Computed values

MgZn3Se4 [#215], P_{Zn}, ordered phase of the alloy by r2SCAN => distance from the P atom to its nearest neighbour, Se (charge +3) 2.26 Å, displacement of the P atom from the lattice site (charge +3) 0.04 Å, distance from the P atom to its nearest neighbour, Se (charge 0) 2.45 Å, displacement of the P atom from the lattice site (charge 0) 0.65 Å, distance from the P atom to its nearest neighbour, Zn (charge -1) 2.39 Å, displacement of the P atom from the lattice site (charge -1) 0.87 Å